Simulation summary

Task: estimate the DFT (PBE) result for the θ-TaN (11$\bar{2}$0) surface (7.3 Å slab).
Answer: average DOS within approximately ±0.2 eV of the Fermi level 0.519 states/eV per atom

Q: What does DFT (PBEsol) give for monoclinic ordered InP$_{0.8}$As$_{0.2}$ (Cm)?
A: The calculated widest DOS gap near the Fermi level E$_{F}$ is 0.242 eV and the calculated energy gap between occupied and unoccupied states is 0.242 eV.

Task: estimate the DFT-LDA result for Ag replacing Ni (site 2 of 3) in monoclinic Ni$_{3}$PtSi$_{4}$ (Pm) (site fraction 1/12).
Answer: average DOS within approximately ±0.4 eV of the Fermi level 0.308 states/eV per atom

Experimentally, SiO2 (phase not stated) has a mean surface energy of 0.287 J/m².
Task: estimate the PBE+D3 result for a (100)-oriented surface of stishovite (SiO$_{2}$) (P4$_{2}$/mnm) (10.6 Å slab) (remark: doubtful: it includes the strain energy of another functional's geometry).
Answer: E$_{surf}$ 1.3 J m-2

Task: estimate the DFT (PBE) result for a neutral Si-on-Ge antisite defect (next to 1 Ge and 3 Si) in orthorhombic ordered Si$_{0.5}$Ge$_{0.5}$ (Amm2) (biaxial ε$_{∥}$ = -1.2% in (100) ({110} in cubic indices), 32 atoms/cell, Ge-rich chemical potentials).
Answer: energy of formation -0.1 eV

Q: What does DFT (PBEsol) give for a neutral N monovacancy in tetragonal ZrNbCN (P4/mmm) (32-atom simulation cell)?
A: The average DOS within approximately ±0.4 eV of the Fermi level is 0.371 states/eV per atom.

Q: What does PBE0@PBE give for the thortveitite-type In$_{2}$Ge$_{2}$O$_{7}$ (110) surface (5.2 Å slab)?
A: The ionization energy is 9.2 eV.

Task: estimate the PBE+D3(BJ) result for a neutral Na monovacancy (next to 6 Li, 3 Se and 1 Te) in rhombohedral ordered NaLiTe$_{0.5}$Se$_{0.5}$ (R3m) (relative to the pure elements, supercell of 24 atoms) (remark: doubtful: it includes the strain energy of another functional's geometry).
Answer: energy of formation 2.6 eV

Task: estimate the DFT (PBEsol) result for the (010) surface of AgGaAsBr (Cc) (4.2 Å film).
Answer: calculated bandgap 2.1 eV

Task: estimate the RPBE+D3 result for the monoclinic ordered Sn$_{0.5}$Si$_{0.5}$O$_{2}$ (010) surface (P2$_{1}$/c) (4.6 Å slab).
Answer: ionization energy 7.7 eV

Q: What does PBE0 give for In replacing Cd in cubic spinel CdCr$_{2}$O$_{4}$ (site fraction 1/4) (remark: doubtful: the moment doesn't fit the electron count, so bands are partly filled on this k-mesh)?
A: The calculated widest DOS gap near the Fermi level E$_{F}$ is 3.014 eV, the calculated energy gap between occupied and unoccupied states is 0.000 eV, the net spin magnetization integrated over the cell is 24.75 Bohr magnetons and the maximum local spin moment is 3.015 Bohr magnetons.

Q: What does PBE+D3(BJ) give for Ga4TeSe3 (P3m1)?
A: The unit-cell parameter a is 3.856 Å and the cell parameter along the c axis is 16.08 Å.

Task: estimate the DFT (PBE) result for the tetragonal CoCu$_{2}$ (100) surface (I4/mmm) (3.7 Å slab).
Answer: E$_{vac}$ − E$_{F}$ 4.1 eV

Q: What does PBEsol+D3 give for a neutral Ga monovacancy (site 1 of 4) in monoclinic BaGa$_{4}$Se$_{7}$ (Pc) (relative to the pure elements, supercell of 24 atoms) (remark: doubtful: it includes the strain energy of another functional's geometry)?
A: The energy of formation is 3.2 eV.

Q: What does DFT (PBEsol) give for the tetragonal EuMnCoAs$_{2}$ (100) surface (I$\bar{4}$m2) (5.9 Å slab)?
A: The maximum local spin moment is 6.799 Bohr magnetons.

Q: What does DFT (PBE) give for the (010) surface of NbWO4 (Cmmm) (3.6 Å film)?
A: The E$_{surf}$ is 1.2 J m-2.

Q: What does DFT-LDA give for an atomically thin sheet of monoclinic Sn$_{3}$S$_{5}$Se (Cm) (number of layers: 2) (remark: doubtful)?
A: The E$_{vac}$ − E$_{CBM}$ is 5.3 eV.

Q: What does r²SCAN+D3(BJ) give for rhombohedral ordered Na$_{0.5}$Li$_{0.5}$Ta$_{0.75}$Nb$_{0.25}$O$_{3}$ (R3) (remark: doubtful: the cell and its end members may not have kept one structure)?
A: The mixing enthalpy with respect to R3 NaLiNb$_{2}$O$_{6}$ and R3 NaLiTa$_{2}$O$_{6}$ is 1.436 meV/atom.

Task: estimate the rev-vdW-DF2 result for a sheet of GeSb2Te4 (R3m) (1 layer).
Answer: average nearest-neighbor distance ⟨d$_{NN}$⟩ 2.979 Å, height difference Δz between the highest and lowest atoms 11.14 Å and unit-cell parameter a 4.236 Å

Task: estimate the DFT (PBE) result for a neutral H interstitial defect in rhombohedral LuFeGaO$_{4}$ (R3m) (28-atom simulation cell) (remark: doubtful).
Answer: average DOS within approximately ±0.4 eV of the Fermi level 0.220 states/eV per atom, spin polarisation near the Fermi level -90.19 % and maximum local spin moment 3.626 Bohr magnetons

Task: estimate the BLYP result for the orthorhombic ordered Hf$_{0.5}$Zr$_{0.5}$O$_{2}$ (100) surface (Pmmn) (5.3 Å slab) (remark: doubtful: it includes the strain energy of another functional's geometry).
Answer: E$_{surf}$ 1.5 J m-2

Task: estimate the DFT-LDA result for Se replacing Br in hexagonal Rb$_{3}$Cl$_{2}$Br (P$\bar{6}$m2) (site fraction 1/4) (remark: doubtful: it includes the strain energy of another functional's geometry).
Answer: energy of substitution 3.6 eV

Task: estimate the r2SCAN meta-GGA result for orthorhombic ordered Ba$_{0.5}$Sr$_{1.5}$ZrO$_{4}$ (Amm2).
Answer: theoretical density 5.308 g/cc, average nearest-neighbor distance ⟨d$_{NN}$⟩ 2.193 Å, unit-cell parameter a 5.859 Å, b-axis length 5.858 Å, cell parameter along the c axis 12.95 Å and average nearest-neighbor distance for strontium atoms 2.451 Å

Task: estimate the r2SCAN meta-GGA result for Ru2PtAg (P3m1).
Answer: average DOS within approximately ±0.4 eV of the Fermi level 0.666 states/eV per atom